Simulation summary

| compound | space group | case | method | result |
|---|---|---|---|---|
| MgCu$_{3}$O$_{4}$ | P3m1 | - | PW91 | density of states within about 0.2 eV of the Fermi energy 0.935 states/eV per atom |
| CoPtNi$_{2}$Si$_{4}$ | Pm | uniaxial strain ε = -0.8% along [100] | PBEsol | density of states within about 0.2 eV of the Fermi energy 0.278 states/eV per atom; strain energy E$_{s}$ 0.270 meV atom⁻¹; uniaxial normal stress (compression negative) -1.185 GPa |
| rock-salt TiN | Fm-3m | - | LAK | density of states within about 0.2 eV of the Fermi energy 0.396 states/eV per atom; average Fermi velocity 7.484 10⁵ m/s |
| TaHfC$_{2}$ | P4/mmm | - | r2SCAN | density of states within about 0.2 eV of the Fermi energy 0.247 states/eV per atom; average Fermi velocity 8.646 10⁵ m/s |
| HfSi2 | I4/mmm | - | LDA | density of states within about 0.2 eV of the Fermi energy 0.705 states/eV per atom; average Fermi velocity 5.213 10⁵ m/s |
| ZrNb$_{5}$ | P2/m | uniaxial strain ε = +0.75% along [010] | PBE | density of states within about 0.2 eV of the Fermi energy 1.508 states/eV per atom; strain energy E$_{s}$ 0.149 meV atom⁻¹; uniaxial normal stress (compression negative) 0.364 GPa |
| TiPtAl$_{2}$ | Fm$\bar{3}$m | - | LDA | density of states within about 0.2 eV of the Fermi energy 0.888 states/eV per atom; average Fermi velocity 2.445 10⁵ m/s; spin polarisation of the electronic states near the Fermi level 41.53 %; maximum spin magnetic moment on a single atom 1.341 Bohr magnetons |
| AgCu$_{2}$In | F$\bar{4}$3m | at p = 6 GPa | PBEsol | density of states within about 0.2 eV of the Fermi energy 0.258 states/eV per atom; average Fermi velocity 13.02 10⁵ m/s |